{"compound": "L12 CoPt3", "system": "Mg-for-Pt substitution (Mg_Pt), 1 in 24", "method": "HSE12s", "remark": "doubtful", "net spin moment of the cell [μB]": 26.05}
{"compound": "LiSrBi", "space_group": "Pnma", "system": "(100) surface, 16.2 Å film", "method": "r2SCAN+D4", "electron affinity [eV]": 3.00}
{"compound": "La3AlO", "space_group": "Pm-3m", "system": "neutral vacancy on the La sublattice (V_La), 40-atom cell, from the pure elements", "method": "DFT-HSE06", "remark": "doubtful: it includes the strain energy of another functional's geometry", "defect formation energy [eV]": 1.64}
{"compound": "La2Y3LuO9", "space_group": "P3m1", "system": "neutral vacancy on the Y sublattice (V_Y) (site 2 of 3), 45-atom cell", "method": "DFT-PBEsol", "net spin moment of the cell [μB]": 3, "largest spin moment on one atom [μB]": 0.274}